{"formula": "hydroxyl-covered monoclinic HfO2(-111) with OH densities of 2.3 nm⁻² (terminal) and 2.3 nm⁻² (bridging)", "case": "As atom (bonded to 3 H, and to Hf of the surface) of intact adsorbed AsH3, areal coverage of 0.76 per square nanometer", "xc": "HSE06 ΔSCF on r²SCAN+rVV10 geometries", "remark": "not checked against measurements", "As 3d5/2 binding energy shift relative to As bonded to 3 H in gas-phase AsH3 [eV]": -0.74}
{"formula": "GaAs(100)-(2×2), ending in As dimers with one H each", "case": "surface As atom (bonded to H, As and 2 Ga; 0.4 Å below the surface's top heavy atom; one of 4 alike)", "xc": "r²SCAN ΔSCF on r²SCAN+rVV10 geometries", "remark": "its lab check passed, but had no case like this", "As 3d5/2 core-level shift with respect to the substrate line [eV]": 0.81, "initial-state contribution to the As 3d5/2 core-level shift relative to the substrate peak [eV]": 0.54, "final-state contribution to the As 3d5/2 core-level shift relative to the substrate peak [eV]": 0.27}
{"formula": "bare TiN(100) surface", "case": "As atom (bonded to 3 H, and to Ti of the surface) of intact adsorbed AsH3, areal coverage of 0.86 per square nanometer", "xc": "r²SCAN ΔSCF on r²SCAN+rVV10 geometries", "remark": "not checked against measurements", "As 3d5/2 binding energy shift relative to As bonded to 3 H in gas-phase AsH3, with the work function of the adsorbate-free surface added [eV]": -2.48, "initial-state As 3d5/2 CLS vs As bonded to 3 H in AsH3(g), after adding Φ of the adsorbate-free surface [eV]": 0.59, "core-hole screening part of ΔEB(As 3d5/2) relative to As coordinated by 3 H in AsH3(g), with the adsorbate-free work function Φ added [eV]": -3.07}
{"formula": "Ru(0001)-(2×2) with 0.25 ML of O in hcp sites", "case": "As atom (bonded to 3 Ru of the surface) of reacted AsH3 (split into As (on Ru) and 3 × H (on Ru)), areal coverage of 0.99 per square nanometer", "xc": "PBEsol ΔSCF on r²SCAN+rVV10 geometries", "remark": "not checked against measurements; other products may be lower", "As 3d5/2 binding energy shift relative to As bonded to 3 H in gas-phase AsH3, with the work function of the adsorbate-free surface added [eV]": -3.11}